Calculated properties

r2SCAN+rVV10 predicts that triclinic Tl2SiS3 (space group P-1) has a hole effective mass at 9° from the b axis of 0.60 m0, a hole effective mass at 16° from the c* axis of 1.1 m0 and a hole effective mass at 7° from the normal to the bc plane of 3.0 m0.